{"formula": "C₂₈H₂₀Cl₆FeN₄", "sg": "#2", "xc": "r²SCAN+rVV10", "stiffness coefficient c11 [GPa]": 23.3, "stiffness coefficient c12 [GPa]": 7.6, "stiffness coefficient c13 [GPa]": 7.3, "stiffness coefficient c22 [GPa]": 20.9, "stiffness coefficient c23 [GPa]": 11.4, "stiffness coefficient c33 [GPa]": 18.9}
{"formula": "Na₂NiO₁₀Si₄", "sg": "#2", "xc": "r²SCAN+U", "stiffness coefficient c24 [GPa]": -8.0, "stiffness coefficient c25 [GPa]": -7.7, "stiffness coefficient c26 [GPa]": -6.9, "stiffness coefficient c34 [GPa]": -3.8, "stiffness coefficient c35 [GPa]": -15.6, "stiffness coefficient c36 [GPa]": -6.9}
{"formula": "AgHg₂InSe₄", "sg": "#8", "xc": "r²SCAN+rVV10", "stiffness coefficient c46 [GPa]": -0.7}
{"formula": "C₁₄H₁₄CdCl₂N₂O₄", "sg": "#2", "xc": "r²SCAN+rVV10", "stiffness coefficient c44 [GPa]": 20.1, "stiffness coefficient c55 [GPa]": 6.6, "stiffness coefficient c66 [GPa]": 3.5, "stiffness coefficient c14 [GPa]": -4.2, "stiffness coefficient c15 [GPa]": -2.6, "stiffness coefficient c16 [GPa]": 1.9}
{"formula": "Ba3SnS4", "sg": "Pmm2", "xc": "r²SCAN+rVV10", "stiffness coefficient c11 [GPa]": 73.2, "stiffness coefficient c12 [GPa]": 27.2, "stiffness coefficient c13 [GPa]": 45.2, "stiffness coefficient c22 [GPa]": 52.5, "stiffness coefficient c23 [GPa]": 11.7, "stiffness coefficient c33 [GPa]": 72.1}
{"formula": "CoLi₃NaO₆Te", "sg": "#5", "xc": "r²SCAN+U", "stiffness coefficient c46 [GPa]": -10.9}
{"formula": "CoMn₃", "sg": "#71", "xc": "DFT-r2SCAN", "stiffness coefficient c44 [GPa]": 33.3, "stiffness coefficient c55 [GPa]": 128, "stiffness coefficient c66 [GPa]": 121}
{"formula": "Zr21S8", "sg": "I4/m", "xc": "DFT-r2SCAN", "stiffness coefficient c16 [GPa]": -10.0}
{"formula": "Pt4GeSi", "sg": "P4/mmm", "xc": "DFT-r2SCAN", "stiffness coefficient c11 [GPa]": 295, "stiffness coefficient c12 [GPa]": 215, "stiffness coefficient c13 [GPa]": 162, "stiffness coefficient c33 [GPa]": 248, "stiffness coefficient c44 [GPa]": 56.5, "stiffness coefficient c66 [GPa]": 158}
{"formula": "VO₂ (vanadium dioxide)", "sg": "#15", "xc": "r²SCAN+U", "stiffness coefficient c11 [GPa]": 159, "stiffness coefficient c12 [GPa]": 89.8, "stiffness coefficient c13 [GPa]": 53.5, "stiffness coefficient c22 [GPa]": 280, "stiffness coefficient c23 [GPa]": 105, "stiffness coefficient c33 [GPa]": 241}
{"formula": "C₁₄H₉ClN₂", "sg": "#4", "xc": "r²SCAN+rVV10", "stiffness coefficient c44 [GPa]": 6.3, "stiffness coefficient c55 [GPa]": 7.0, "stiffness coefficient c66 [GPa]": 15.2, "stiffness coefficient c15 [GPa]": 0.5, "stiffness coefficient c25 [GPa]": 4.4, "stiffness coefficient c35 [GPa]": -5.4}
{"formula": "Ca4SnSe5", "sg": "C2/m", "xc": "r²SCAN+rVV10", "stiffness coefficient c11 [GPa]": 90.8, "stiffness coefficient c12 [GPa]": 40.5, "stiffness coefficient c13 [GPa]": 31.8, "stiffness coefficient c22 [GPa]": 96.3, "stiffness coefficient c23 [GPa]": 23.5, "stiffness coefficient c33 [GPa]": 107}
{"formula": "CoSe₃Y₄", "sg": "#13", "xc": "DFT-r2SCAN", "stiffness coefficient c44 [GPa]": 47.1, "stiffness coefficient c55 [GPa]": 51.7, "stiffness coefficient c66 [GPa]": 40.1, "stiffness coefficient c15 [GPa]": -9.9, "stiffness coefficient c25 [GPa]": 7.5, "stiffness coefficient c35 [GPa]": 0.3}
{"formula": "AuCa₈Sb₅", "sg": "#82", "xc": "r²SCAN+rVV10", "stiffness coefficient c16 [GPa]": -0.5}
{"formula": "FNiO₂", "sg": "#2", "xc": "r²SCAN+U+rVV10", "stiffness coefficient c11 [GPa]": 201, "stiffness coefficient c12 [GPa]": 33.8, "stiffness coefficient c13 [GPa]": 15.2, "stiffness coefficient c22 [GPa]": 197, "stiffness coefficient c23 [GPa]": 12.7, "stiffness coefficient c33 [GPa]": 28.3}
{"formula": "CrMn₃O₂₄P₆", "sg": "#146", "xc": "r²SCAN+U", "stiffness coefficient c15 [GPa]": 5.9}
{"formula": "Ag₆NbS₈Ta", "sg": "#115", "xc": "r²SCAN+rVV10", "stiffness coefficient c11 [GPa]": 40.4, "stiffness coefficient c12 [GPa]": 27.9, "stiffness coefficient c13 [GPa]": 10.6, "stiffness coefficient c33 [GPa]": 57.9, "stiffness coefficient c44 [GPa]": 6.2, "stiffness coefficient c66 [GPa]": 23.6}
{"formula": "Sc3InB4", "sg": "Pmmm", "xc": "DFT-r2SCAN", "stiffness coefficient c44 [GPa]": 142, "stiffness coefficient c55 [GPa]": 148, "stiffness coefficient c66 [GPa]": 143}
{"formula": "Nb₂Ta₃W₃", "sg": "#71", "xc": "DFT-r2SCAN", "stiffness coefficient c44 [GPa]": 40.6, "stiffness coefficient c55 [GPa]": 66.2, "stiffness coefficient c66 [GPa]": 82.2}
{"formula": "CrLa₂S₆Sc", "sg": "#14", "xc": "DFT-r2SCAN", "stiffness coefficient c46 [GPa]": 0.5}
{"formula": "RuTa₃", "sg": "#71", "xc": "DFT-r2SCAN", "stiffness coefficient c11 [GPa]": 378, "stiffness coefficient c12 [GPa]": 180, "stiffness coefficient c13 [GPa]": 171, "stiffness coefficient c22 [GPa]": 375, "stiffness coefficient c23 [GPa]": 178, "stiffness coefficient c33 [GPa]": 340}
{"formula": "N₃NbSr₂", "sg": "#15", "xc": "DFT-r2SCAN", "stiffness coefficient c44 [GPa]": 40.6, "stiffness coefficient c55 [GPa]": 40.9, "stiffness coefficient c66 [GPa]": 30.4, "stiffness coefficient c15 [GPa]": -10.9, "stiffness coefficient c25 [GPa]": -13.9, "stiffness coefficient c35 [GPa]": 2.5}
{"formula": "N₂SSc₆", "sg": "#12", "xc": "DFT-r2SCAN", "stiffness coefficient c46 [GPa]": 27.8}
{"formula": "InPO4·2H2O", "sg": "P21/c", "xc": "DFT-r2SCAN", "stiffness coefficient c11 [GPa]": 105, "stiffness coefficient c12 [GPa]": 49.4, "stiffness coefficient c13 [GPa]": 25.5, "stiffness coefficient c22 [GPa]": 102, "stiffness coefficient c23 [GPa]": 29.1, "stiffness coefficient c33 [GPa]": 119}
{"formula": "C₅H₉NO₂PbS", "sg": "#4", "xc": "r²SCAN+rVV10", "stiffness coefficient c44 [GPa]": 8.0, "stiffness coefficient c55 [GPa]": 11.1, "stiffness coefficient c66 [GPa]": 10.7, "stiffness coefficient c15 [GPa]": -4.8, "stiffness coefficient c25 [GPa]": 3.1, "stiffness coefficient c35 [GPa]": -2.1}
{"formula": "CaO₈TeV₂", "sg": "#12", "xc": "DFT-r2SCAN", "stiffness coefficient c46 [GPa]": 4.8}
{"formula": "AlB₄V₃", "sg": "#47", "xc": "DFT-r2SCAN", "stiffness coefficient c44 [GPa]": 188, "stiffness coefficient c55 [GPa]": 182, "stiffness coefficient c66 [GPa]": 234}
{"formula": "Mg14MnFeO16", "sg": "Pmmm", "xc": "r²SCAN+U", "stiffness coefficient c11 [GPa]": 297, "stiffness coefficient c12 [GPa]": 100, "stiffness coefficient c13 [GPa]": 97.0, "stiffness coefficient c22 [GPa]": 305, "stiffness coefficient c23 [GPa]": 100, "stiffness coefficient c33 [GPa]": 297}
{"formula": "FeIrPdRh", "sg": "#99", "xc": "DFT-r2SCAN", "stiffness coefficient c11 [GPa]": 417, "stiffness coefficient c12 [GPa]": 111, "stiffness coefficient c13 [GPa]": 180, "stiffness coefficient c33 [GPa]": 324, "stiffness coefficient c44 [GPa]": 131, "stiffness coefficient c66 [GPa]": 85.2}
{"formula": "AlNi₆Zr₂", "sg": "#164", "xc": "DFT-r2SCAN", "stiffness coefficient c11 [GPa]": 297, "stiffness coefficient c12 [GPa]": 120, "stiffness coefficient c13 [GPa]": 131, "stiffness coefficient c33 [GPa]": 251, "stiffness coefficient c44 [GPa]": 27.4, "stiffness coefficient c14 [GPa]": 28.8}
{"formula": "CsSH", "sg": "I4/m", "xc": "r²SCAN+rVV10", "stiffness coefficient c16 [GPa]": 0.2}
{"formula": "Ca2MnAs2", "sg": "Ibam", "xc": "DFT-r2SCAN", "stiffness coefficient c11 [GPa]": 65.3, "stiffness coefficient c12 [GPa]": 52.3, "stiffness coefficient c13 [GPa]": 36.5, "stiffness coefficient c22 [GPa]": 91.8, "stiffness coefficient c23 [GPa]": 27.1, "stiffness coefficient c33 [GPa]": 103}